First-principles data

crystal & theory & shear modulus G [GPa] & Young's modulus (Y) [GPa] \\
\hline
G-phase Fe$_{6}$Ni$_{16}$Si$_{7}$ & DFT-r2SCAN & 93 & 242 \\